First-principles data

| crystal | space group | case | functional | cell volume per atom [Å^3/atom] |
|---|---|---|---|---|
| ordered InP0.75Sb0.25 | R3m, No. 160 | - | GFN1-xTB (tight binding) | 28.2 |
| Se4Sn2TaTe2 | C2/m, No. 12 | - | r2SCAN+D3(BJ) | 27.6 |
| barium palladium platinum telluride Ba4Pd3PtTe4 | C2, No. 5 | - | r²SCAN | 29.5 |
| magnesium titanium oxide Mg6TiO8 | Fm-3m, No. 225 | -1.5% uniaxial strain along [001] | LDA | 9.6 |